1. Fe5Hf (space group F-43m, #216), at 5 GPa: r2SCAN meta-GGA mean atomic volume 13 A^3/atom